DFT results

compound, symmetry, case, theory, remark, result
tetragonal Cs₂TlCl₅, "I4mm, #107", "neutral vacancy on the Cl sublattice (V_{Cl}) (1-fold site), supercell size: 32 atoms, reference: pure elements", LDA, doubtful: it includes the strain energy of another functional's geometry, E_f 2.03 eV
In4Ga3N7, I-4m2, "C substituting for N (site 1 of 4), 7.14% C", GGA-PBEsol, doubtful, net spin magnetic moment per cell 0.207 μ_B; largest on-site spin moment 0.079 μ_B
hexagonal Y₃MnAlS₇, "P6₃, #173", "P atom occupying a S lattice site (P_{S}) (site 3 of 3), substituted fraction x = 1/14", r²SCAN, not the ground state, net spin magnetic moment per cell 9 μ_B; largest on-site spin moment 4.159 μ_B
rhombohedral ordered Ba₀.₅Sr₀.₅SeO₄, "R3̄, #148", "N atom occupying an O lattice site (N_{O}) (4-fold site), dopant: N, 3.12%", HSE, doubtful, theoretical max. energy gap near E_F 2.929 eV